Calculated properties

Task: estimate the HSE06 result for Au on Si's site with added H near the interface of Si4O5N2 on Si(001) (3.4 Å into the Si from interface 1) (remark: one site in one model; not checked against measurements).
Answer: binding energy (positive if bound) relative to a free H atom (charge +1 before and after) 2.37 eV, binding energy (positive if bound) relative to a free H atom (charge 0 before and after) 2.46 eV, binding energy (positive if bound) relative to a free H atom (charge -1 before and after) 2.25 eV, binding energy (positive if bound) relative to a free H atom (charge -2 before and after) 2.29 eV, binding energy (positive if bound) relative to a free H atom (Fermi level at the VBM of Si) 2.37 eV and binding energy (positive if bound) relative to a free H atom (Fermi level at mid-gap of Si) 2.41 eV

Q: What does r²SCAN give for C on Ga's site with added H near the interface of Al2O3 on cation-terminated In0.5Ga0.5As(001) (2.9 Å into the In0.5Ga0.5As from interface 1, the upper cation-terminated (001) face of In0.5Ga0.5As against Al2O3) (remark: one site in one model; includes a wider rearrangement of the stack; the defect moves or rebonds away from this site; not checked against measurements)?
A: The binding energy (positive if bound) relative to a free H atom (charge 0 before and after) is 3.87 eV, the binding energy (positive if bound) relative to a free H atom (charge -1 before and after) is 2.92 eV, the binding energy (positive if bound) relative to a free H atom (Fermi level at the VBM of In0.5Ga0.5As) is 3.34 eV, the binding energy (positive if bound) relative to a free H atom (Fermi level at mid-gap of In0.5Ga0.5As) is 3.43 eV and the binding energy (positive if bound) relative to a free H atom (Fermi level at the CBM of In0.5Ga0.5As) is 3.53 eV.

Task: estimate the HISS result for C substituting for O, with H added, near the a-SiO2/a-InGaZnO4 interface (2.5 Å into the a-InGaZnO4 from interface 2) (remark: one site in one model; includes a wider rearrangement of the stack; its depth differs with its charge; not checked against measurements).
Answer: binding energy (positive if bound) relative to a free H atom (charge +1 before and after) 3.97 eV, binding energy (positive if bound) relative to a free H atom (charge 0 before and after) 3.18 eV, binding energy (positive if bound) relative to a free H atom (charge -1 before and after) 4.27 eV and binding energy (positive if bound) relative to a free H atom (Fermi level at the CBM of amorphous InGaZnO4) 3.00 eV

Q: What does HSE06 give for H at a regular Si–Si bond near the interface of SiO2 on Si0.75Ge0.25(001) held at the Si lattice constant by strain (1.6 Å deep in Si0.75Ge0.25, measured from interface 1) (remark: one site in one model; its depth differs with its charge; not checked against measurements)?
A: The binding energy (positive if bound) relative to a free H atom (charge 0 before and after) is 0.92 eV and the binding energy (positive if bound) relative to a free H atom (Fermi level at the CBM of Si0.75Ge0.25) is 1.30 eV.

Q: What does r²SCAN give for a Ga DB (N_3 back-bonds) with added H, Si3N4 on polar Al0.25Ga0.75N, near-interface (site in Al0.25Ga0.75N, distance to interface 1 = 0.6 Å, Al0.25Ga0.75N(0001) metal face next to Si3N4) (remark: one site in one model; a lower structure may be missing; not checked against measurements)?
A: The binding energy (positive if bound) relative to a free H atom (Fermi level at mid-gap of Al0.25Ga0.75N) is 2.80 eV.

Task: estimate the HSE06 result for an N dangling bond (backed by two Si and one Ga) with added H near the interface of Si3N4 on the polar faces of GaN (1.1 Å into the amorphous Si3N4 from interface 1, the Ga face, (0001), of GaN against Si3N4) (remark: one site in one model; a lower structure may be missing; a form with H as a separate proton is probably lower; not checked against measurements).
Answer: binding energy (positive if bound) relative to a free H atom (charge 0 before and after) 4.19 eV and binding energy (positive if bound) relative to a free H atom (Fermi level at the VBM of GaN) 2.90 eV

Q: What does HISS give for Si on Al's site with added H near the interface of amorphous Al2O3 on amorphous InGaZnO4 (0.9 Å into the amorphous Al2O3 from interface 1) (remark: one site in one model; the passivant doesn't stay bonded at the defect; not checked against measurements)?
A: The binding energy (positive if bound) relative to a free H atom (charge +1 before and after) is -0.33 eV, the binding energy (positive if bound) relative to a free H atom (Fermi level at the VBM of amorphous InGaZnO4) is 6.09 eV, the binding energy (positive if bound) relative to a free H atom (Fermi level at mid-gap of amorphous InGaZnO4) is 4.32 eV and the binding energy (positive if bound) relative to a free H atom (Fermi level at the CBM of amorphous InGaZnO4) is 2.54 eV.

Q: What does HSE06 give for the P_Si–H complex near the Si(001)/Al2O3 interface (top interface Al2O3/Si(001), no. 1, 3.2 Å on the Si side) (remark: one site in one model; includes a wider rearrangement of the stack; not checked against measurements)?
A: The binding energy (positive if bound) relative to a free H atom (charge +1 before and after) is 0.98 eV.

Task: estimate the HSE06 result for S on C's site with added H near the interface of SiO2 on 4H-SiC(11-20) (2.2 Å into the 4H-SiC from interface 1) (remark: one site in one model; includes a wider rearrangement of the stack; not checked against measurements).
Answer: binding energy (positive if bound) relative to a free H atom (Fermi level at the VBM of 4H-SiC) 2.94 eV

Task: estimate the r2SCAN+rVV10 result for an O vacancy with added H near the interface of amorphous SiO2 on monolayer MoS2 (1.8 Å into the amorphous SiO2 from interface 1) (remark: one site in one model; not checked against measurements).
Answer: binding energy (positive if bound) relative to a free H atom (Fermi level at mid-gap of monolayer MoS2) 2.71 eV

Task: estimate the HSE06 result for an N vacancy with added H near the interface of SiO2 on the polar faces of GaN (1.3 Å inside GaN from interface 1, SiO2/GaN on the (0001) Ga face) (remark: one site in one model; the defect moves or rebonds away from this site; includes a wider rearrangement of the stack; an unsure charge correction; its depth differs with its charge; not checked against measurements).
Answer: binding energy (positive if bound) relative to a free H atom (charge +2 before and after) 2.67 eV and binding energy (positive if bound) relative to a free H atom (Fermi level at mid-gap of GaN) 1.92 eV

Task: estimate the HSE06 result for H-decorated O vacancy near the interface of amorphous HfO2 on amorphous Al2O3 (0.9 Å into the a-Al2O3 from interface 1) (remark: one site in one model; a lower structure may be missing; not checked against measurements).
Answer: binding energy (positive if bound) relative to a free H atom (Fermi level at mid-gap of amorphous HfO2) 2.70 eV